Calculated properties

| formula | space group | system | method | remark | result |
|---|---|---|---|---|---|
| beta-Ga2O3 | - | Zn–F complex (Zn_{Ga}–F_{O}), +1 charge state, total spin 1/2, 4-coordinate Ga site (average Ga–O distance 1.84 Å) and 3-coordinate O site (average O–Ga distance 1.91 Å), approximate point group C1 | PBEsol on HSE06 geometries | - | total spin population on the F atoms 0.00 electrons; total spin population on the Ga atoms -0.02 electrons; total spin population on the O atoms 1.01 electrons; total spin population on the Zn atoms 0.01 electrons |
| ZrSiO4 | I41/amd | F on O's site next to P on Si's site, charge +1, spin 1/2, about Cs symmetry | DD-PBE0 on HSE06 geometries | this charge is never the stable one | total spin population on the F atoms 0.00 electrons; total spin population on the O atoms 0.45 electrons; total spin population on the P atoms 0.50 electrons; total spin population on the Si atoms 0.02 electrons; total spin population on the Zr atoms 0.03 electrons |
| MgO | Fm-3m | F on O's site next to N on O's site, charge +1, spin 1/2, about C2 symmetry | HSE06 | - | total spin population on the F atoms 0.00 electrons; total spin population on the Mg atoms 0.07 electrons; total spin population on the N atoms 0.79 electrons; total spin population on the O atoms 0.15 electrons |
| monoclinic ZrO2 | P21/c, no. 14 | Sr–F complex (Sr_{Zr}–F_{O}), defect charge 0, S = 1/2, O position (3 × Zr, d_avg = 2.09 Å), ~C1 point symmetry | r²SCAN on HSE06 geometries | this charge is never the stable one | total spin population on the F atoms 0.00 electrons; total spin population on the O atoms 1.01 electrons; total spin population on the Sr atoms 0.02 electrons; total spin population on the Zr atoms -0.03 electrons |
| HfSiO4 | I41/amd, no. 141 | P–F complex (P_{Si}–F_{O}), defect charge -1, electron spin 1/2, point symmetry ~C1 | DD-PBE0 on HSE06 geometries | this charge is never the stable one | total spin population on the F atoms 0.03 electrons; total spin population on the Hf atoms 0.04 electrons; total spin population on the O atoms 0.37 electrons; total spin population on the P atoms 0.51 electrons; total spin population on the Si atoms 0.04 electrons |
| ordered Hf0.5Zr0.5O2 | Pc, no. 7 | W–F complex (W_{Hf}–F_{O}), ferroelectric orthorhombic phase with alternating (001) planes of Hf and Zr, q = 0, S = 3/2, at the O site neighboring 2 Hf and 1 Zr at 2.11 Å on average, near-C1 symmetry | r²SCAN on HSE06 geometries | - | total spin population on the F atoms 0.07 electrons; total spin population on the Hf atoms 0.04 electrons; total spin population on the O atoms 0.59 electrons; total spin population on the W atoms 2.14 electrons; total spin population on the Zr atoms 0.17 electrons |
| rutile GeO2 | P42/mnm | F on O's site next to N on O's site, charge +1, spin 1/2, about C2v symmetry | HSE06 | - | total spin population on the F atoms 0.00 electrons; total spin population on the Ge atoms -0.02 electrons; total spin population on the N atoms 0.90 electrons; total spin population on the O atoms 0.13 electrons |
| HfO2 | Pca21 | F on O's site next to Ti on Hf's site, charge 0, spin 1/2, on the O site with 3 Hf at a mean 2.10 Å, about C1 symmetry | PBEsol on HSE06 geometries | the electron may be partly the host's own | total spin population on the F atoms 0.02 electrons; total spin population on the Hf atoms 0.04 electrons; total spin population on the O atoms 0.09 electrons; total spin population on the Ti atoms 0.85 electrons |
| sinoite (Si2N2O) | - | P–F complex (P_{Si}–F_{O}), defect charge +1, electron spin 1/2, point symmetry ~C1 | PBEsol on HSE06 geometries | - | total spin population on the F atoms 0.00 electrons; total spin population on the N atoms 0.40 electrons; total spin population on the O atoms 0.07 electrons; total spin population on the P atoms 0.50 electrons; total spin population on the Si atoms 0.03 electrons |